{"compound": "PbCd₄SeTe₄", "space_group": "R3m", "method": "r2SCAN", "m_e* [m0]": 0.33}
{"compound": "Cu₂Ga₂TeS₃", "space_group": "C2", "method": "PBEsol", "remark": "doubtful", "static ε_r": 13.0}
{"compound": "RuRh2Zn", "space_group": "I-4m2", "method": "r2SCAN", "basal-plane ρ_e-ph at 300 K [μΩ cm]": 13.66, "phonon-limited electrical resistivity ρ_c at 300 K [μΩ cm]": 29.78, "electron-phonon mass enhancement parameter λ": 0.390, "electron mean free path (EMFP) at 300 K [nm]": 4.867}
{"compound": "BeS", "space_group": "P-3m1", "system": "-3% biaxial strain in the (0001) plane, other dimensions held", "method": "DD-PBE0", "calculated direct gap E_g,dir [eV]": 6.554}
{"compound": "YZrAl₄", "space_group": "F4̄3m", "method": "AM05", "formation energy from the elements [eV/atom]": -0.53}
{"compound": "K₂MgSiTe₄", "space_group": "I4̄", "method": "LDA", "calculated band gap [eV]": 1.44}
{"compound": "1T-TiS2", "space_group": "P-3m1", "system": "+1.2% shear strain between [1-100] and [11-20]", "method": "r2SCAN+rVV10", "E_strained − E_unstrained [meV/atom]": 0.540, "shear stress τ [GPa]": 0.737}
{"compound": "MgAs2", "space_group": "I4122", "method": "LDA", "C13 [GPa]": 33.68, "C33 [GPa]": 91.05, "C44 [GPa]": 24.37, "ν_H": 0.322}
{"compound": "SrZrO3", "space_group": "R-3c", "method": "HSE06", "calculated direct gap E_g,dir [eV]": 5.411}
{"compound": "In2Al2P3As", "space_group": "P-4m2", "method": "r2SCAN", "calculated band gap [eV]": 1.55}
{"compound": "Sb₂O₅", "space_group": "Fdd2", "method": "r2SCAN", "remark": "doubtful: two programs disagree under PBEsol", "unit-cell edge length c [Å]": 4.907}
{"compound": "Zr₄V₃CrGe₄", "space_group": "C2/m", "system": "at 10 gigapascals", "method": "HISS", "calculated band gap [eV]": 0.00}